With r²SCAN, we obtain for FeO6Sr2Ta (P21/c) (remark: not the ground state) a net magnetic moment μ of 0.50 μB/atom.
With r²SCAN, we obtain for a Sn-for-Ta substitution (next to 12 Co and 4 Ta) in Co8Ta3Ti (P-4m2) (sublattice concentration 1/6) a density of states within about 0.4 eV of the Fermi energy of 1.032 states/eV per atom, a spin polarization near EF of -6.91 %, a total spin moment per cell of 21.28 Bohr magnetons and a largest atomic spin magnetic moment of 1.537 Bohr magnetons.
Calculations on the (010) face of tribarium tungstate (C2/m) (slab thickness = 12.1 Å) with GGA-PBEsol yield a surface energy per unit area of 0.63 J m-2.
With MACE-MPA-0 (machine-learned potential), we obtain for Mg2NiO4Zn (Cmmm) (remark: not the ground state) an average volume per atom of 9.8 Å3/atom.
With MACE-MPA-0 (machine-learned potential), we obtain for AuGaZr (F-43m) a bulk elastic modulus of 110 GPa.
With HSE, we obtain for a (010) film of Ga2PAs (about 14 Å thick ({11-20} on the underlying hexagonal axes), with N for the outermost As) an ionisation energy of 4.75 eV.
Calculations on Nb substituting for Zr in a sheet of ZrTiS4 (1 in 6) with r²SCAN (remark: doubtful) yield a workfunction of 5.58 eV.
With r2SCAN+SOC, we obtain for a Cl-for-Te substitution (site 1 of 2) in AsBi3Sc8Te4 (R-3m) (sublattice concentration 1/8) a density of states within about 0.4 eV of the Fermi energy of 0.547 states/eV per atom.